Ge7SeTe6 (space group R3) (biaxially strained by -1.2% in the (0001) plane) was studied in DFT (r2SCAN), where its cell parameter a equals 10.84 Å, its unit cell dimension c equals 11.23 Å, its mass density equals 5.897 g/cm3, its mean NN distance equals 2.726 Å, its d_min(Se–first shell) equals 2.604 Å and its longest Se–neighbour distance in the first coordination sphere equals 2.604 Å. Zn2Hg2Cd3Te7 (space group R3m) (biaxially strained by +0.75% in the (0001) plane) was studied in DFT (PBE), where its cell parameter a equals 4.635 Å, its unit cell dimension c equals 78.62 Å, its mass density equals 6.003 g/cm3, its mean NN distance equals 2.800 Å, its d_min(Zn–first shell) equals 2.676 Å and its longest Zn–neighbour distance in the first coordination sphere equals 2.785 Å.